Computed values

We ran HISS on In_i at the a-SiO2/a-InGaZnO4 interface (model no. 2) (0.6 Å into the amorphous SiO2 from interface 1, bonded to 6 O at charge +3, bonded to 6 O at charge +1, Fermi level at the VBM of amorphous InGaZnO4, against tetragonal In) (remark: one site in one model; includes a wider rearrangement of the stack; not converged with the cell's size; a hybrid's energy for a metal is a doubtful reference; not checked against measurements) and found that its formation energy of the defect with charge q = +3 is -8.69 eV.
We ran rev-vdW-DF2 with HSE06 band edges on Ir_La in hexagonal lanthanum oxide (μ_i = μ_i(pure element) for every species) (remark: not checked against measurements) and found that its ΔH_f (E_F = E_VBM + E_g/2) is 8.61 eV and its stable charge state q at midgap E_F is -1 e.
When Ge migration by the vacancy mechanism in HfC (space group Fm-3m) (on Hf's site, paired with a vacancy of Hf) is calculated with DFT (r2SCAN), the q_Bader(Ge) at the transition state is 1.34 e, the transition-state germanium magnetic moment is 0 μ_B, the transition-state relaxation volume is 3.0 Å³ and the shortest Ge–C separation in the transition-state geometry is 1.92 Å.
We ran PBEsol ΔSCF on r2SCAN+rVV10 geometries on an O atom (in O4Ru; bonded to Ru, and to Si of the surface; O-Ru 2.04 Å, O-surface Si 1.60 Å; one of 2 alike) of reacted RuO4 (inserted into a surface Si-Si bond) on unpassivated silicon (100) in the p(2×2) tilted-dimer structure (adsorbate coverage of 0.85 per nm²) (remark: its lab check passed, but had no case like this; other products may be lower) and found that its binding energy E_b of the oxygen 1s level with respect to the vacuum level of the surface without adsorbates (calibrated to one measured line) is 534.77 eV.
When the gas-phase reaction MoH2Cp2 + SiF(OH)(OSiH3)2 → MoH(OSiF(OSiH3)2)Cp2 + H2 (second reactant: a molecular model of a silanol beside a fluoride; surface modeled: silica) is calculated with transition-state theory with Eckart tunneling on PBE0-D3(BJ)//ωB97X-D3(BJ) (remark: not checked against measurements), the decadic logarithm of the reaction rate constant in cm³ per molecule per second at 100 °C in the high-pressure limit is -37.1, the decadic logarithm of the reaction rate constant in cm³ per molecule per second at 200 °C in the high-pressure limit is -32.7, the decadic logarithm of the reaction rate constant in cm³ per molecule per second at 300 °C in the high-pressure limit is -29.8 and the decadic logarithm of the reaction rate constant in cm³ per molecule per second at 400 °C in the high-pressure limit is -27.7.
When Ni(CH2CHCH2)2* dissociation to Ni(CH2CHCH2)* and CH2CHCH2* on Ni–Si-terminated NiSi(111) with an adlayer of 7.8 Ni atoms nm⁻² (periodic surface cell of 1.16 square nanometres) is calculated with harmonic transition-state theory on optB88-vdW//rev-vdW-DF2 (remark: the same calculation in rev-vdW-DF2 missed its lab check on clean surfaces' barriers; an adsorbed state may be short-lived; the barrier may be far too high, as the path may not begin at the reactant's lowest pose; may be too fast, as any rise to the separated fragments isn't counted), the base-10 logarithm of the forward reaction rate constant in s⁻¹ at 200 °C is 8.5, the base-10 logarithm of the forward reaction rate constant in s⁻¹ at 300 °C is 9.3 and the base-10 logarithm of the forward reaction rate constant in s⁻¹ at 400 °C is 9.8.
When a nearest-neighbor Mg_Hf–Sn_Hf pair in baddeleyite-type hafnium oxide (charge -1, spin 1/2, about C1 symmetry, nucleus: O with 3 Hf at 2.03 to 2.16 Å, 2.81 Å from the atom with the most spin) is calculated with hybrid DFT (HSE06) (remark: this charge is never the stable one), the isotropic hyperfine interaction with the oxygen-17 nucleus is -6.97 MHz, the A_dip(¹⁷O) (A∥ = A_iso + 2A_dip) is -6.63 MHz, the e²qQ/h for ¹⁷O is -1.09 MHz, the electric field gradient asymmetry parameter is 0.65, the atomic spin population (Voronoi partitioning) is 0.036 electrons and the net s-electron spin within the atom's projector augmented-wave sphere is 0.001 electrons.
When an O atom (bonded to 1 In, 1 Ga and 2 Zn; 3.93 Å from the defect) at interstitial H (charge -1; as a hydroxyl; nearest metals Zn at 2.5 Å, Zn at 2.6 Å, In at 2.7 Å, In at 2.8 Å and In at 3.1 Å) in amorphous 1:3:6 indium-gallium-zinc oxide is calculated with LAK on r2SCAN geometries (remark: such values missed their lab check; a learned potential made the glass; metals trap two of the electrons, and in HSE06 such forms are almost never as stable as charge +1), the C_Q (e²qQ/h) of ¹⁷O is 2.31 MHz.
When a nearest-neighbor Cd_Ga–Si_Ga pair in zinc blende gallium phosphide (space group F-43m) (charge 0, Cs symmetry, atom: the defect's Si, with 4 P as neighbours) is calculated with DFT (r2SCAN), the largest wavenumber from the one-atom partial Hessian (rest of the lattice frozen) is 388 cm-1, the second-highest vibrational wavenumber from the single-atom partial Hessian (all other atoms frozen) is 370 cm-1 and the Einstein wavenumber along the softest principal axis (all other atoms fixed) is 362 cm-1.
We ran r2SCAN-D4//ωB97X-D3(BJ) on the gas-phase ion-pair formation e⁻ + WO2(NEt2)2 → WO2(NEt2)⁻ + NEt2⁺ (rearranged) + e⁻ (remark: not checked against measurements) and found that its thermodynamic threshold (T = 0 K) is 7.44 eV.
When scission of the Zn-O linkage in Zn(OH)(H2O)2-OGa(OH)2(H2O), a cluster model for an oxide containing In, Ga, Zn or Sn such as IGZO or ITO, by H2C2O4 in water (3 additional explicit water molecules, 1 M etchant, pathway in which the metal first binds the incoming group) is calculated with LC-ωPBE-D3(BJ)/SMD//B3LYP-D4 (remark: this method missed its lab check; the metal has fewer neighbors than in many solids, so may react far more easily than its film; the metal may hold too few waters; ωB97M-V's barriers on metals are below measured ones; forms with a further bridge, which can be much lower, were left out), the ΔG‡(25 °C, largest rise from reactants or any earlier minimum) is 30.5 kJ/mol and the base-10 logarithm of the per-bond Eyring rate in s⁻¹ at 25 °C and an etchant concentration of 1 mol L⁻¹ is 7.4.
We ran G0W0@ωB97X-D3(BJ)//ωB97X-D3(BJ) on gaseous SnMe2(SiH3) (name: dimethyl(silyl)tin) (remark: not checked against measurements) and found that its binding energy of the occupied level numbered 7 from the HOMO, degenerate sets counted once is 13.9 eV, its binding energy of the occupied level numbered 8 from the HOMO, degenerate sets counted once is 14.2 eV, its binding energy of the occupied level numbered 9 from the HOMO, degenerate sets counted once is 14.3 eV, its binding energy of the occupied level numbered 10 from the HOMO, degenerate sets counted once is 14.9 eV, its binding energy of the occupied level numbered 11 from the HOMO, degenerate sets counted once is 17.8 eV and its binding energy of the occupied level numbered 12 from the HOMO, degenerate sets counted once is 22.0 eV.
When interstitial Zn in ZrSiO4 (space group I41/amd) is calculated with DD-RSH-CAM (remark: a lower state may be missing; this method missed its lab check on levels), the zero-phonon line energy E_ZPL for capture of a hole by the defect with charge +1 is 6.03 eV, the reorganization energy for hole capture by the q = +1 defect is 1.14 eV, the average phonon energy for hole capture in charge state +1 is 85 meV, the classical nonradiative hole-trapping barrier (defect charge +1 before capture) is 5.25 eV, the emission peak energy for radiative hole capture in charge state +1 is 4.89 eV and the FWHM at 300 K of the luminescence from hole capture by a centre of charge +1 is 0.76 eV.
When SiF4 adsorbed on Si0.5Ge0.5(100) with OH on the Si and H on the Ge of each dimer, on alternate sides of the row (adsorbed without dissociation, 0.82/nm²) is calculated with rev-vdW-DF2//r2SCAN+rVV10 (remark: not checked against measurements; one random arrangement of the alloy), the binding energy to the surface (negative if bound) is -0.32 eV.
We ran PBEsol ΔSCF on r2SCAN geometries on Cd on In's site next to N on P's site in zinc-blende InP (space group F-43m) (charge -1, atom: Cd with 1 N at 2.30 Å and 3 P at 2.59 Å, part of the defect) (remark: such values missed their lab check, which had only other elements; one k-point can split like atoms by about 0.3 eV) and found that its Cd 3d XPS chemical shift vs. Cd on the In site (q = -1) is 0.04 eV.
We ran r2SCAN+rVV10 on the band of the antisymmetric Si-O stretch of O bonded to C and Si (mixed with the skeletal bend at Si bonded to C and three O; 2 modes per cell) at the reacting site after the step O-H* + Si(nPr)(OMe)3 → O-Si(nPr)(OMe)2* + MeOH on α-cristobalite SiO2(101) surface with 4.9 single silanol groups per nm² (slab model with a cell area of 1.6 nm²) (remark: not checked against measurements; the product may have lower forms) and found that its I_IR per cell (E ⊥ surface) is 2.0 km/mol.
When a Ga atom (bonded to 4 O; 2.81 Å from the defect) at an O vacancy (charge 0; the missing O was bonded to 2 Ga and 1 Zn; nearest metals Ga at 1.6 Å, Zn at 1.7 Å, Ga at 2.8 Å, Zn at 3.0 Å and Ga at 3.2 Å) in amorphous Ga-Zn oxide (Ga:Zn = 1:1) is calculated with LAK on r2SCAN geometries (remark: such values missed their lab check; a learned potential made the glass; the sign means little, as η is near 1), the gallium-71 quadrupolar coupling C_Q is 26.7 MHz.
We ran r2SCAN ΔSCF on r2SCAN+rVV10 geometries on an N atom (in C9H24N3Zr; bonded to 2 C and Zr, and to Ti of the surface; one of 2 alike) of the adsorbed product of the step Zr(NEtMe)4 → Zr(NEtMe)3* + NEtMe* on bare TiN(100) (coverage 0.86 per nm²) (remark: its lab check passed, but had no case like this; the product may have lower forms) and found that its initial-state contribution to the N 1s core-level shift relative to the substrate peak is 0.82 eV.
When a nearest-neighbor P_C–P_Si pair in 4H-silicon carbide (space group P6_3mc) (4H polytype, charge 0, Cs symmetry, local vibrational mode: the 3rd highest of 3, mostly of atoms other than the defect's P, in a phonon gap) is calculated with DFT (r2SCAN), the kinetic energy fraction of the mode localized on a C neighbor at 1.81 Å from the defect P is 0.25, the greater of the fractional contributions to the mode kinetic energy from the 2 C neighbours 1.82 Å away from the P of the defect is 0.22, the lower of the kinetic energy distribution (KED) fractions for the 2 carbon atoms 1.82 Å from the defect's phosphorus is 0.17, the kinetic energy fraction of the mode localized on a Si neighbor at 2.55 Å from the defect P is 0.04, the kinetic energy fraction of the mode localized on a Si neighbor at 2.56 Å from the defect P is 0.03 and the kinetic energy fraction of the mode localized on a Si neighbor at 2.54 Å from the defect P is 0.03.
We ran harmonic transition-state theory on RPBE//rev-vdW-DF2 on the reaction MoO(acac)2(OH)* → MoO(acac)2* + OH* on Mo(111) (acac: acetylacetonate) (remark: close to its periodic image, so may depend on the cell's size) and found that its base-10 logarithm of the forward reaction rate constant in s⁻¹ at 200 °C is 11.4, its base-10 logarithm of the forward reaction rate constant in s⁻¹ at 300 °C is 11.8, its base-10 logarithm of the forward reaction rate constant in s⁻¹ at 400 °C is 12.1 and its common logarithm of the rate constant of the back reaction in s⁻¹ per site, at 300 °C and unit coverages is 9.4.
When gaseous AlCl(OSiMe3) (name: chloro(trimethylsiloxo)aluminium) is calculated with binary-encounter-Bethe (BEB) theory on G0W0 levels//ωB97X-D3(BJ) (remark: this method missed its lab check), the maximum total ionisation cross section by electron impact is 20.9 Å².
We ran r2SCAN+rVV10 on layered hexagonal (held flat) AlN with In on 4.17% of the cation sites and La on 4.17% of the cation sites (stress-free, one quasi-random Al44In2La2N48 cell) and found that its ECN(N) is 4.2 and its average bond length of N is 1.955 Å.
When the [AsO3(C2H3O2)]²⁻ anion in water (tetrahedral, singlet, ligand bound by 1 carboxyl O; ligand, in any protonation state: acetate) is calculated with B3LYP-D4/C-PCM with no outer waters, the highest harmonic frequency is 3173 cm-1.
When a bilayer of GaSe-type In2SSe (S-In-In-Se from the bottom) in AbbA AbbA stacking (anion positions in capital letters, lowest atomic plane first) is calculated with optB86b-vdW (remark: not checked against measurements; sensitive to the choice of valence shells), the relative stacking energy (AbbA BccB set to zero) is 91.26 meV per unit cell and the van der Waals gap (distance between facing atomic planes) is 3.709 Å.
When Pca2₁ Hf0.5Zr0.5O2 with Y on 6.25% and Ta on 6.25% of the cation sites ((001) film with ε_xx = ε_yy = 0% in the film plane, one Hf14Zr14Y2Ta2O64 SQS supercell, homogeneous reversal via space group Pbcm, O atoms traversing the cation planes) is calculated with HSE06 on r2SCAN+rVV10 geometries (remark: not checked against measurements), the polarisation switching barrier is 178.5 meV per formula unit.
We ran RPBE on rescaled r2SCAN geometries on one carbon atom introduced into the amorphous Ru80P20 structure (one cell, lowest-energy site, Ru neighbor distances 2.06, 2.07, 2.07, 2.11, 2.19, 2.20 Å, no zero-point correction) (remark: not checked against measurements; a learned potential made the glass) and found that its heat of solution per atom at the most favorable site, relative to diamond is 0.35 eV.
We ran hybrid DFT (HSE06) on a nearest-neighbor Al_Zr–La_Hf pair in ordered Hf0.5Zr0.5O2 (space group Pc) (polar orthorhombic phase, Hf and Zr in alternate (001) planes, charge -1, spin 1/2, about C1 symmetry, nucleus: O with 2 Hf at 2.04 to 2.14 Å and 1 Zr at 2.16 Å, 4.6 Å from the atom with the most spin) (remark: this charge is never the stable one) and found that its smallest-magnitude principal value of the ¹⁷O hyperfine tensor is -0.06 MHz, its principal component of A(¹⁷O) with the second-largest magnitude is 0.11 MHz, its ¹⁷O HFC principal value A_ii (greatest in magnitude) is -14.1 MHz and its core-polarization contribution to the ¹⁷O isotropic hyperfine coupling constant is 3.84 MHz.
When the bimolecular gas-phase exchange Al(CH3)2Cl + SnCl4 → Al(CH3)Cl2 + Sn(CH3)Cl3 is calculated with ωB97X-D3(BJ), the d(Al-C) for the reacting bond of reactant 1 is 1.94 Å, the BO_Mayer(Al–C) of the reacting bond in reactant 1 is 1.10, the Hirshfeld atomic charge on aluminum in reactant 1 is 0.58 e, the r(Sn-Cl) for the reacting bond of reactant 2 is 2.28 Å, the Mayer bond order (MBO) of the reactive Sn–Cl bond in the second reactant is 1.04 and the Hirshfeld charge at the Sn center of the second reactant is 0.56 e.
When Ta_Ir in iridium monosilicide (IrSi) (space group Pnma) (element-rich limits at μ_i = μ_i(pure element) or where a vacancy formation energy reaches zero, other compounds neglected) is calculated with PBEsol on r2SCAN geometries (remark: not checked against measurements), the solution energy of Ta under Ir-rich conditions, relative to bulk Ta is 0.83 eV and the solution energy of Ta under Si-rich conditions, relative to bulk Ta is -0.62 eV.
When Mo_In in zinc blende indium arsenide (1 × 10^20 defects per cm^3, each with charge +1 and 2 unpaired electrons, no phonon scattering by free carriers) is calculated with PBEsol (partly with r2SCAN force constants) + T-matrix and Boltzmann transport (remark: the same calculation in r2SCAN missed its lab check on dopants that give free carriers; the defect's scattering is probably a little low; leaves out scattering by the defect's spin or reorientation; the host's gap nearly or wholly closes in this functional), the κ_lat at 300 K with the defect modeled as a pure force-constant perturbation is 14.8 W/m·K.
When the reaction Ni(tmeda)Cl2* → Ni(CH3N(CH2)CH2CH2N(CH3)CH3)Cl2* + H* on Al-terminated NiAl(100) (tmeda: tetramethylethylenediamine) is calculated with harmonic transition-state theory on r2SCAN+rVV10//rev-vdW-DF2 (remark: the same calculation in rev-vdW-DF2 missed its lab check on barriers; the program warned about an electronic state; may be bound too weakly, as this method favours another spin; the barrier may be far too high, as the path may not begin at the reactant's lowest pose; it probably has a faster way to split), the base-10 logarithm of the forward reaction rate constant in s⁻¹ at 200 °C is -0.1, the base-10 logarithm of the forward reaction rate constant in s⁻¹ at 300 °C is 2.5, the base-10 logarithm of the forward reaction rate constant in s⁻¹ at 400 °C is 4.3, the common logarithm of the rate constant of the back reaction in s⁻¹ per site, at 300 °C and unit coverages is -6.5 and the reactive sticking coefficient at 300 °C (log10) is 0.0.
When Mg on Si's site in α-Si3N4 (space group P31c) (on the 6c site with 4 N neighbours at a mean 1.73 Å, with the pure elements as reservoirs) is calculated with hybrid DFT (HSE06) (remark: not checked against measurements), the defect formation energy at the valence band maximum (q = 0) is 5.73 eV.